DFT results

Calculations on a two-dimensional (2D) nanosheet of Ga2In2S3Te [#8] (1L) with PBE+D3(BJ) yield an electron affinity (EA) of 4.26 eV.

With PBEsol+D3(BJ), we obtain for a two-dimensional (2D) nanosheet of BiSbS3 [#8] (number of layers: 2) an electron affinity (EA) of 5.12 eV.

Calculations on the ordered Mg0.5Cd0.5Te (11-20) surface [#160] (9.3 Å slab) with DFT (LDA) yield an electron affinity (EA) of 4.05 eV.

Calculations on the zinc-blende HfC (110) surface (10.7 Å slab) with DFT (LDA) yield an electron affinity (EA) of 3.36 eV.

With DFT-PBEsol, we obtain for the (100) surface of TiSnO4 [Pmn21] (7.7 Å film) an electron affinity (EA) of 4.69 eV.

With HSE06@PBE, we obtain for the (100) surface of LiBeAs [P4/nmm] (9.4 Å film) an electron affinity (EA) of 2.85 eV.

Calculations on the chalcopyrite SnBeAs2 (110) surface [#122] (15.8 Å slab) with PBEsol+D3(BJ) yield an electron affinity (EA) of 4.57 eV.

With DFT-PBEsol, we obtain for the Ga2AlN3 (100) surface [#44] (9.5 Å slab) an electron affinity (EA) of 3.87 eV.

With HSE06@PBE, we obtain for a sheet of Ge2Sb2S5 [P-3m1] (2 layers) an electron affinity (EA) of 4.73 eV.

With DFT (LDA), we obtain for the BiZn (001) surface [#61] (8.3 Å slab) an electron affinity (EA) of 4.20 eV.

As measured, GaCuSe2 (I-42d) has an electron affinity of 4 eV. With DFT (LDA), we obtain for the chalcopyrite GaCuSe2 (110) surface (5.9 Å slab) an electron affinity (EA) of 4.97 eV.

Calculations on the (11-20) surface of InGaAlN3 [P3m1] (8.2 Å film) with DFT (LDA) yield an electron affinity (EA) of 4.75 eV.

Calculations on a two-dimensional (2D) nanosheet of Sn2Ge2SeS3 with DFT (LDA) (remark: doubtful) yield an electron affinity (EA) of 4.20 eV.

In the lab, HfO2 (phase not stated) shows an electron affinity of 2.7 eV. Calculations on the monoclinic HfO2 (001) surface (10.3 Å slab) with DFT-PBEsol yield an electron affinity (EA) of 3.37 eV.

With DFT (LDA), we obtain for the SnTl2Cl6 (111) surface [#225] (5.9 Å slab) an electron affinity (EA) of 5.12 eV.

As measured, SnS2 (P-3m1) has an electron affinity of 4.16 eV (single crystal, 300 K, slight surface contamination, possible band bending, XPS and IPES). With DFT (LDA), we obtain for a two-dimensional (2D) nanosheet of 1T-SnS2 (number of layers: 2) an electron affinity (EA) of 5.41 eV.